DFT results

tetragonal La2AuAl7 in P4mm, #99, neutral missing Au atom (v_Au), periodic cell with 40 atoms
functional: r2SCAN meta-GGA
average outward relaxation of the first-neighbor shell around the defect: -0.185 Å
largest atomic shift in the host crystal: 0.205 Å

orthorhombic GaBP2 in Pmc2_1, #26, neutral antisite B on the Ga sublattice (B_Ga), periodic cell with 32 atoms
functional: r2SCAN meta-GGA
average outward relaxation of the first-neighbor shell around the defect: -0.240 Å
largest atomic shift in the host crystal: 0.263 Å

monoclinic Ba2HfSe4 in P2_1/m, #11, neutral missing Hf atom (v_Hf), periodic cell with 28 atoms
functional: r2SCAN meta-GGA
average outward relaxation of the first-neighbor shell around the defect: -0.447 Å
largest atomic shift in the host crystal: 1.515 Å

cubic Pd7Ag in Fm-3m, #225, neutral missing Ag atom (v_Ag), periodic cell with 32 atoms
functional: r2SCAN meta-GGA
average outward relaxation of the first-neighbor shell around the defect: -0.058 Å
largest atomic shift in the host crystal: 0.058 Å

triclinic Ga5Al3P5As3 in P1, #1, neutral antisite Al on the Ga sublattice (Al_Ga) (site 4 of 5), periodic cell with 32 atoms
functional: r2SCAN meta-GGA
average outward relaxation of the first-neighbor shell around the defect: 0.007 Å
largest atomic shift in the host crystal: 0.018 Å

trigonal Sc6IrSb2 in P31m, #157, neutral antisite Sb on the Sc sublattice (Sb_Sc) (11-fold site), periodic cell with 27 atoms
functional: r2SCAN meta-GGA
average outward relaxation of the first-neighbor shell around the defect: 0.026 Å
largest atomic shift in the host crystal: 0.435 Å

tetragonal Ti2FeRh2CuAl2 in P-4m2, #115, neutral antisite Fe on the Cu sublattice (Fe_Cu), periodic cell with 32 atoms
functional: r2SCAN meta-GGA
average outward relaxation of the first-neighbor shell around the defect: -0.032 Å
largest atomic shift in the host crystal: 0.045 Å

CoIn8 in P31m, neutral In vacancy (next to 2 Co and 8 In), 27-atom cell
functional: r2SCAN meta-GGA
average outward relaxation of the first-neighbor shell around the defect: -0.192 Å
largest atomic shift in the host crystal: 0.890 Å

In4GaAsSb4 in R3m, neutral Sb vacancy (site 2 of 4), 30-atom cell
functional: r2SCAN meta-GGA
average outward relaxation of the first-neighbor shell around the defect: -0.296 Å
largest atomic shift in the host crystal: 0.532 Å

C15 PuPt2, neutral missing Pt atom (v_Pt), periodic cell with 24 atoms
functional: DFT (PBEsol)
average outward relaxation of the first-neighbor shell around the defect: -0.084 Å
largest atomic shift in the host crystal: 0.091 Å

cubic K2VBr6 in Fm-3m, #225, neutral missing K atom (Va_K), periodic cell with 36 atoms
functional: r2SCAN meta-GGA
average outward relaxation of the first-neighbor shell around the defect: 0.001 Å
largest atomic shift in the host crystal: 0.101 Å

tetragonal ZnAl in P4/nmm, #129, neutral missing Zn atom (v_Zn), periodic cell with 32 atoms
functional: r2SCAN meta-GGA
average outward relaxation of the first-neighbor shell around the defect: -0.046 Å
largest atomic shift in the host crystal: 0.064 Å

monoclinic GeSi2 in P2_1/m, #11, neutral missing Si atom (v_Si) (site 3 of 4), periodic cell with 48 atoms
functional: DFT (PBEsol)
average outward relaxation of the first-neighbor shell around the defect: -0.515 Å
largest atomic shift in the host crystal: 1.194 Å

hexagonal CsVI3 in P6_3/mmc, #194, neutral missing vanadium atom (Va_V), periodic cell with 30 atoms
functional: HSE06 hybrid DFT
remark: not the ground state
average outward relaxation of the first-neighbor shell around the defect: 0.219 Å
largest atomic shift in the host crystal: 0.318 Å

monoclinic CuFeI4 in C2, #5, neutral missing I atom (v_I) (site 2 of 2), periodic cell with 36 atoms
functional: DFT (PBEsol)
average outward relaxation of the first-neighbor shell around the defect: 1.361 Å
largest atomic shift in the host crystal: 1.845 Å

hexagonal Ti2MoC2Si in P-6m2, #187, neutral antisite Ti on the Si sublattice (Ti_Si) (next to 6 Mo), periodic cell with 48 atoms
functional: r2SCAN meta-GGA
average outward relaxation of the first-neighbor shell around the defect: 0.126 Å
largest atomic shift in the host crystal: 0.150 Å

hexagonal HfNi3Ge2 in P6_3/mmc, #194, neutral antisite Hf on the Ni sublattice (Hf_Ni) (14-fold site), periodic cell with 36 atoms
functional: r2SCAN meta-GGA
average outward relaxation of the first-neighbor shell around the defect: 0.069 Å
largest atomic shift in the host crystal: 0.159 Å

HfNb2WN2 in P4mm, neutral W-on-Hf antisite, 24-atom cell
functional: r2SCAN meta-GGA
average outward relaxation of the first-neighbor shell around the defect: -0.072 Å
largest atomic shift in the host crystal: 0.143 Å

trigonal MgCd3Zn2Se6 in P3m1, #156, neutral missing Se atom (v_Se) (site 3 of 6), periodic cell with 48 atoms
functional: HSE06 hybrid DFT
average outward relaxation of the first-neighbor shell around the defect: -0.403 Å
largest atomic shift in the host crystal: 0.723 Å

monoclinic Gd2Si2O7 in C2/m, #12, neutral missing Gd atom (v_Gd), periodic cell with 33 atoms
functional: DFT (PBEsol)
average outward relaxation of the first-neighbor shell around the defect: 0.327 Å
largest atomic shift in the host crystal: 0.541 Å

Cu6NbO8 in Fm-3m, neutral Cu vacancy, 30-atom cell
functional: r2SCAN meta-GGA
average outward relaxation of the first-neighbor shell around the defect: 0.186 Å
largest atomic shift in the host crystal: 0.215 Å

trigonal BaCaAu2As2 in P-3m1, #164, neutral antisite Ca on the Ba sublattice (Ca_Ba), periodic cell with 24 atoms
functional: r2SCAN meta-GGA
average outward relaxation of the first-neighbor shell around the defect: -0.060 Å
largest atomic shift in the host crystal: 0.074 Å

Hf4Bi2AsP in P-3m1, neutral Hf vacancy (next to 3 P), 32-atom cell
functional: r2SCAN meta-GGA
average outward relaxation of the first-neighbor shell around the defect: -0.011 Å
largest atomic shift in the host crystal: 0.086 Å

rhombohedral SrTlSCl in R3m, #160, neutral missing S atom (v_S), periodic cell with 28 atoms
functional: r²SCAN+rVV10
average outward relaxation of the first-neighbor shell around the defect: -0.146 Å
largest atomic shift in the host crystal: 0.382 Å